{"compound": "ordered HfTe0.25Se0.75", "space_group": "#5", "method": "r2SCAN meta-GGA", "average nearest-neighbor distance around Se (CN = 6) [Å]": 2.742, "average nearest-neighbor distance around Te (CN = 6) [Å]": 2.799}
{"compound": "TaNb6Mo2", "space_group": "#12", "system": "(001) face, 9.2 Å film", "method": "MS1", "remark": "doubtful: it includes the strain energy of another functional's geometry", "γ_surf [J m⁻²]": 2.55}
{"compound": "Mg4IrCu2", "system": "(0001) film, about 14 Å thick (on the ordered crystal's own axes), with Al for the outermost Mg", "method": "WC", "calculated energy gap [eV]": 0.00}
{"compound": "α-Sr2VO4", "space_group": "I4/mmm", "system": "(001) surface, 12.6 Å film", "method": "GGA-PBEsol", "remark": "doubtful: differences from other cells or methods may come from unequal k-meshes, smearings or other settings", "net spin moment [μB/atom]": 0.10}
{"compound": "Zr2TiSiO8", "space_group": "#35", "system": "neutral V_Ti, 48-atom cell", "method": "HSE06 hybrid DFT", "mean outward NN displacement Δr around the defect [Å]": 0.160, "largest atomic shift in the host crystal [Å]": 0.296}
{"compound": "BaSn3O4", "space_group": "P-62c", "system": "Bi substituting for Sn, 1 in 12", "method": "AK13", "remark": "doubtful", "calculated largest spacing between adjacent energy levels near the Fermi level [eV]": 0.876}
{"compound": "Sc2MnAgC", "space_group": "#123", "system": "neutral V_Ag, 30-atom cell", "method": "r2SCAN meta-GGA", "remark": "not the ground state", "mean density of states in a window of roughly ±0.4 eV centred on E_F [states/eV per atom]": 0.544, "electron spin polarization in an energy window around E_F [%]": -10.91, "total spin moment m_s of the cell [Bohr magnetons]": 17.49, "largest on-site spin moment [Bohr magnetons]": 3.287}
{"compound": "VNi2Si3", "space_group": "#115", "method": "r2SCAN meta-GGA", "lattice constant a [Å]": 3.784, "c-axis length [Å]": 5.534}
{"compound": "La5Si3O", "space_group": "#69", "system": "Sb_Si (9-fold site), 1 in 12", "method": "r2SCAN meta-GGA", "substitution energy E_sub [eV]": -0.96}
{"compound": "Ca4RhAu3", "space_group": "R-3m", "system": "neutral Au vacancy (8-fold site), 32-atom cell, from the pure elements", "method": "HSE06 hybrid DFT", "remark": "doubtful: it includes the strain energy of another functional's geometry", "energy of formation [eV]": 1.06}
{"compound": "CuCo2O4 (copper cobaltite)", "space_group": "#227", "system": "neutral V_O, 28-atom cell", "method": "r2SCAN meta-GGA", "mean outward NN displacement Δr around the defect [Å]": 0.023, "largest atomic shift in the host crystal [Å]": 0.144}
{"compound": "ScV4Ru5", "space_group": "P4/mmm", "system": "(110) surface, 8.5 Å film", "method": "r2SCAN meta-GGA", "E_vac − E_F [eV]": 4.50}